Simulation summary

Be4Se3S in P-43m by PBE+D4 (remark: doubtful: it includes the strain energy of another functional's geometry) => mixing energy relative to BeSe and BeS in the F-43m structure 11.05 meV atom⁻¹